First-principles data

crystal  symmetry  system  functional  remark  result
monoclinic As$_{3}$Mg$_{2}$PSi$_{2}$  C2  -  r2SCAN  -  electron Fröhlich coupling constant 0.249; E$_{b}$ (electron polaron) 12 meV; polaron mass for electrons 0.37 m_e; dimensionless Fröhlich hole–phonon coupling constant 0.255; hole polaron binding energy 12 meV; hole effective mass including the polaron correction 0.35 m_e
rhombohedral GdS$_{2}$Tl  R-3m  temperature: 300 K  r²SCAN+rVV10  -  cubic-to-harmonic force ratio in percent at classical thermal displacements 20; four-phonon scattering as a percentage of all scattering of heat-carrying phonons 19; coherence contribution to lattice thermal conductivity in percent 4
stannite Ag$_{2}$S$_{4}$SnZn  -  Zn 2p3/2 photoelectron line  HSE06  -  BE relative to the VBM 1018.43 eV
Zr4Pd2N  Fd-3m  -  r2SCAN  -  ħω_max 58 meV
orthorhombic HfS$_{5}$Y$_{2}$  Pnma  -  r2SCAN  -  ε$_{inf}$ 7.92; ionic dielectric constant ε$_{ion}$ 9.91; optical index n 2.81; birefringence 0.046; R (below E$_{g}$) 0.226; optical polarizability 27.0 Å³ per formula unit
rhombohedral O$_{12}$P$_{3}$TiW  R3c  -  r²SCAN+U and HSE06  has imaginary modes  ε$_{inf}$ 3.36; optical index n 1.83; birefringence 0.043; R (below E$_{g}$) 0.086; optical polarizability 24.3 Å³ per formula unit; frequency of the highest polar LO mode 1263 1/cm
monoclinic BiS$_{3}$Sc  P2$_{1}$/m  -  HSE06+SOC  -  intrinsic carrier concentration n$_{i}$ at T = 900 K 2.3e+16 per cm³
cotunnite-type CaH2  Pnma  at 300 K  r2SCAN  -  lattice contribution to the thermal conductivity along a within one grain of size 100 nm 9.3 W m⁻¹ K⁻¹; lattice thermal conductivity κ$_{L}$ of an individual 100 nm crystallite along the b axis 11 W m⁻¹ K⁻¹; lattice thermal conductivity along the c axis within a single 100 nm grain 9.0 W m⁻¹ K⁻¹